[PBEsol] MgCuNiIn (F-43m): DOS within ~0.2 eV of EF = 0.372 states/eV per atom, mean Fermi speed = 8.751 10⁵ m/s, shear modulus (VRH average) = 44.27 GPa, VRH Young's modulus = 116.9 GPa, elastic constant C11 = 132.3 GPa, elastic constant C12 = 96.29 GPa
[HSE06] Ti4N2O5 (I4cm): E_form = -2.58 eV per atom
[HSE06] Pd7AgCuSn3 (Imm2): theoretical band gap Eg = 0.00 eV
[LDA] Cr4Zn2CP (P-3m1): theoretical band gap Eg = 0.00 eV
[PBE0] In3GaPAs3 (P3m1), (0001) plane strained biaxially by +1.5%, remaining dimensions unchanged: theoretical lowest direct bandgap = 1.038 eV
[LDA] Na2BeGeP2 (P3m1), at the lattice parameters of Na2BeGeAs2: strong-absorption onset (α = 10 μm⁻¹) = 1.730 eV, reflectivity R(λ = 589 nm) = 41.84 %, refractive index at a wavelength of 589 nm = 4.349, Im(ñ) at 589 nm = 1.139, refractive index at a wavelength of 193 nm = 1.273, Im(ñ) at 193 nm = 2.336
[PET-OMat-S (machine-learned potential)] Cr5Ga2C3 (R-3m): elastic constant C44 = 123.7 GPa, Poisson's ratio (Hill) = 0.233, speed of sound (longitudinal, polycrystalline) = 6.872 km/s, vt (polycrystal) = 4.053 km/s, θD from elastic constants = 606.9 K
[HSE06+D3] C4H4N8O2 (P2_1/c), under uniaxial strain of -1.2% in the [001] direction: distance from N to its farthest first-shell neighbor = 1.407 Å, mean lateral strain ε_lat = 0.487 %
[vdW-DF2] B2Al5As4Sb3 (R3m) (remark: doubtful: it includes the strain energy of another functional's geometry): E_form = -0.10 eV per atom
[r²SCAN] BaLa2MgS5 (I4/mcm), +2% uniaxial strain along [110], other dimensions held: average electron effective mass = 0.56 mₑ
[r²SCAN] Sr2CuF6 (Cmce), ε = +1% along [100], all other strain components zero: largest on-site spin moment = 0.750 Bohr magnetons, strain energy = 0.352 meV atom⁻¹, σ_uniaxial (tensile > 0) = 1.370 GPa
[r²SCAN] Sc3RuIr2Al3 (P-62m), at the lattice parameters of Sc3RuIr2Ga3: mean NN distance = 2.658 Å, mean Al-site bond distance (CN = 12) = 2.902 Å
[rev-vdW-DF2] CAl4Cl6O (R3m): E_form = -1.04 eV per atom
[r²SCAN] Ti9Al3C2N (P-3m1), -1.2% biaxial strain in the (10-10) plane: length of lattice vector c = 7.106 Å, calculated density = 4.310 g/cc, mean NN distance = 2.229 Å, shortest N nearest-neighbour distance = 2.047 Å, distance from N to its farthest first-shell neighbor = 2.073 Å, strain component in the direction normal to (10-10) = 1.053 %
[PET-OMat-S (machine-learned potential)] Ni5LiP (P4/mmm), +1.5% uniaxial strain along [110]: atomic volume = 11.4 Å³ per atom
[HSE06] CaLaIr4As4 (P4/mmm): theoretical band gap Eg = 0.00 eV